Simulation summary

Boltzmann transport at a constant relaxation time (r2SCAN's bands fitted to HSE06's, with spin-orbit coupling) run on ordered Bi2Te1.5S1.5 (space group R3m), temperature: 600, bands: hse06 finished: undoped Seebeck coefficient at 600 K = -20 μV K⁻¹
Boltzmann transport at a constant relaxation time (r2SCAN's bands fitted to HSE06's, with spin-orbit coupling) run on ScInSe2 (space group R-3m), temperature: 600, bands: hse06 finished: undoped Seebeck coefficient at 600 K = 195 μV K⁻¹